First-principles data

SrYF5 [C2/c], Hf on Y's site
functional: r2SCAN with HSE06 band edges
(0/+1) CTL above the VBM: 7.83 eV
(0/+1) CTL below the CBM: 1.66 eV
(-1/0) CTL above the VBM: 9.12 eV
(-1/0) CTL below the CBM: 0.36 eV

diamond cubic elemental silicon, selenium–chlorine defect pair (Se_Si–Cl_i)
functional: hybrid DFT (HSE06)
remark: shallow levels aren't counted
highest stable charge state: 1 e
minimum stable defect charge q: 0 e

HfO2 [Pca21], Y on Hf's site
functional: hybrid DFT (HSE06)
remark: the host may rearrange around Y_Hf(+1); shallow levels aren't counted
highest stable charge state: 1 e

praseodymium oxyselenide (Pr2O2Se) [P-3m1], (01-11) surface, terminated by O over Pr, from the bulk band edges
functional: hybrid DFT (HSE06)
remark: 4f levels left out
E_vac − E_VBM: 5.37 eV

theta-aluminum(III) oxide, vacancy–hydrogen defect pair (V_O–H_i)
functional: PBE0
remark: the atom fills the vacancy
association energy for V_O^{×} + H_i^{•} -> (V_O-H_i)^{•} (positive = bound): 2.17 eV

Mo2SeS3 [P3m1]
functional: r2SCAN+rVV10 with HSE06 band edges
remark: only lower bounds
p-type doping limit above the VBM: -1.23 eV
n-type doping limit below the CBM: -1.19 eV

beta-trisilicon tetranitride, silicon–titanium defect pair (Si_N–Ti_Si)
functional: hybrid DFT (HSE06)
remark: some electrons of Si_N–Ti_Si(-3) may be the host's own
association energy for Si_N′ + Ti_Si′′ -> (Si_N-Ti_Si)′′′ (positive = bound): -0.32 eV

CdP2 [Pna21], Cd and P on each other's sites, charge: 0
functional: DFT (r2SCAN)
defect formation energy E_form of a closely spaced antisite pair: 2.56 eV

B2 ZrRu(111) [Pm-3m], terminated by Zr over Ru
functional: DFT (r2SCAN)
electron work function: 2.98 eV

Ir0.75Pd0.25F4 [Fdd2], chemically disordered alloy
functional: DFT (r2SCAN)
formation energy per atom: -1.54 eV/atom

Fe2Al3Si(110) [Fd-3m], terminated by Fe2Al2Si over Fe and, on the other side, terminated by Fe over 2 Al
functional: DFT (r2SCAN)
average surface energy of the two slab faces: 1.70 J m⁻²
mean tensile surface stress τ (in-plane average): 1.6 N/m

TlBeSbCl6 [P3]
functional: r2SCAN+rVV10
layer height h from lowest to highest nucleus: 4.53 Å
strain ε of the layer when freed from the bulk: -2.0 %
d_interlayer (bulk): 6.11 Å
minimum interatomic separation between neighbouring layers: 3.39 Å

BaHo2PdO5(110) [P4/mbm], terminated by half a plane of Ba2O2 over Ho
functional: DFT (r2SCAN)
remark: 4f levels left out
energy of occupied surface states above the valence band maximum: 0.22 eV
energy of the lowest unoccupied surface state below the CBM: 0.16 eV
mean tensile surface stress (τ11 + τ22)/2: 1.3 N/m

MgO [Fm-3m], vacancy of Mg next to a vacancy of Mg
functional: hybrid DFT (HSE06)
remark: v_Mg–v_Mg(-4) may not be converged
M_tot (q = -4): 0 μB

chalcopyrite Ga0.5Al0.5N(101), terminated by half a plane of N over Ga
functional: DFT (r2SCAN)
surface energy per unit area: 3.66 J m⁻²

Be2PN3 [Cmc21], Mg on Be's site
functional: r2SCAN with HSE06 band edges
remark: further charges may be stable
spectral width of the emission at T = 300 K (e⁻ capture, initial q = +1): 0.66 eV